DFT results

Sr4Sm4Ga3AlO16 [P1] by HSE06 (remark: 4f levels left out) -> theoretical band gap 5.44 eV
AlBeN5Si2Zn [P1, #1] by r²SCAN -> theoretical band gap 4.99 eV
CdHgInLiS4 [P-1, #2] by HSE06+D3 -> theoretical band gap 2.40 eV
LiBeSnPN4 [Pc] by r²SCAN -> theoretical band gap 3.27 eV
Mg7Mo16O56Pt [P1, #1] by HSE06 -> theoretical band gap 3.21 eV
B5C2N3Na2 [C2221, #20] by HSE06 -> theoretical band gap 1.93 eV
Cs27Ga11Te10 [P3, #143] by HSE06 -> theoretical band gap 0.36 eV
Nb2PtS6 [P-3m1] by r²SCAN -> theoretical band gap 0.00 eV
CuNaO12U2V2 [P21, #4] by r2SCANh -> theoretical band gap 2.28 eV
pyrochlore Ce2La2O7 by HSE06 -> theoretical band gap 4.02 eV
HfN2Y [P4/mmm, #123] by r²SCAN -> theoretical band gap 0.00 eV
F3HgRb [Pnma, #62] by HSE06 -> theoretical band gap 3.91 eV
Ba4Ga2O7 [P21/c, #14] by HSE06 -> theoretical band gap 5.04 eV
AlLiMg2N4Sr2 [P21/m, #11] by HSE06 -> theoretical band gap 3.23 eV
Cl2Hf [P63/mmc, #194] by HSE06+D3 -> theoretical band gap 1.33 eV
Hf2N2Te [C2/c, #15], start: r²SCAN by GW (G0W0 from r2SCAN) -> theoretical band gap 2.33 eV
RbIrSe2 [R-3m] by r2SCAN+rVV10 -> theoretical band gap 1.21 eV
Ag23As7BInS32 [Cm, #8] by HSE06 -> theoretical band gap 1.15 eV
AgAu2TaTe4 [Pma2, #28] by r2SCAN+rVV10 -> theoretical band gap 1.31 eV
Hf2N3Y [P-3m1, #164] by PBEsol -> theoretical band gap 0.00 eV
Ga2GeO5 [Pnnm, #58] by HSE06 -> theoretical band gap 4.50 eV
CdClHO [P-3m1, #164] by G0W0 with spin-orbit coupling -> theoretical band gap 4.42 eV
Mo8ReS15 [Cm, #8] by HSE06 -> theoretical band gap 0.88 eV
LiMgTe3Y [P6322, #182] by HSE06 -> theoretical band gap 2.00 eV